| compound | space group | system | method | frequency below which phonons contribute 50% of κL [cm^-1] | frequency below which phonons contribute 90% of κL [cm^-1] |
|---|---|---|---|---|---|
| Zr2RuPtSb2 | I-42d | at 600 K | r²SCAN | 61 | 148 |